Calculated properties

cubic Fe₄HfMg in F4̄3m, #216, neutral Hf-on-Mg antisite defect, 24-atom cell, chemical potentials of the pure elements; SevenNet-l3i5 (machine-learned potential); formation energy -1.6 eV
monoclinic VTi₃Ge₄Si₄ in C2, #5, neutral H in an interstitial position, 36-atom cell, chemical potentials of the pure elements; SOGGA11 (remark: doubtful: it includes the strain energy of another functional's geometry); formation energy 0.8 eV
SrCaZnPAs in Cmc21, neutral P vacancy, 30-atom cell, from the pure elements; r²SCAN+D3(BJ)-ATM (remark: doubtful: it includes the strain energy of another functional's geometry); formation energy 3.8 eV
HfTiNi2Si2 in Pmn21, neutral Hf vacancy, 24-atom cell, from the pure elements; SOGGA (remark: doubtful: it includes the strain energy of another functional's geometry); formation energy 4.5 eV
tetragonal GeSe₂ (germanium(IV) selenide) in I4̄2d, #122, neutral Se-on-Ge antisite defect, in the germanium-rich limit, using a cell of 30 atoms; DFT-HSE06 (remark: doubtful: it includes the strain energy of another functional's geometry); formation energy 3.2 eV
trigonal Al₃CrLa₃Ge₂ in P31m, #157, neutral Cr-on-Al antisite defect, 27-atom cell, chemical potentials of the pure elements; DFT-r2SCAN (remark: doubtful); formation energy 1.2 eV
Ta₃CSe₃, neutral Se-on-C antisite defect in a sheet, 28-atom cell, chemical potentials of the pure elements; BEEF-vdW (remark: doubtful: it includes the strain energy of another functional's geometry); formation energy 3.0 eV
tetragonal WTi₂ in I4/mmm, #139, neutral B in an interstitial position, in the titanium-rich limit, using a cell of 27 atoms; DFT-HSE06 (remark: doubtful: it includes the strain energy of another functional's geometry); formation energy -0.6 eV
trigonal GaIn₃Te₂Se₂ in P3m1, #156, neutral Se vacancy defect (site 1 of 4), 48-atom cell, chemical potentials of the pure elements; MACE-MPA-0+D3(BJ) (machine-learned potential); formation energy 2.2 eV
trigonal PtHf₂S₆ in P3̄m1, #164, neutral Pt vacancy defect, 36-atom cell, chemical potentials of the pure elements; SevenNet-0+D3(BJ) (machine-learned potential); formation energy 3.0 eV
rhombohedral Zn₂Au₄ScMg in R3̄m, #166, neutral Au-on-Zn antisite defect, 32-atom cell, chemical potentials of the pure elements; DFT-HSE06 (remark: doubtful: it includes the strain energy of another functional's geometry); formation energy 0.0 eV
monoclinic AlGa₂P₃ in Pm, #6, neutral Al vacancy defect (site 1 of 2), 24-atom cell, chemical potentials of the pure elements; DFT-r2SCAN; formation energy 5.2 eV